SiO₂(101) (α-cristobalite, 4.9 single silanols/nm²), band of the symmetric C-H stretch of CH3 bonded to Si (3 modes per cell) at the reacting site before the step O-SiMe3* + BCl3 → O-BCl2* + SiMe3Cl (earlier: SiMe3(NMe2) binds at O-H and loses NMe2 as HNMe2), simulation cell of 1.6 nm² by r2SCAN+rVV10 (remark: not checked against measurements) -> infrared intensity I⊥ (per cell, field perpendicular to the surface plane) 2.1 km/mol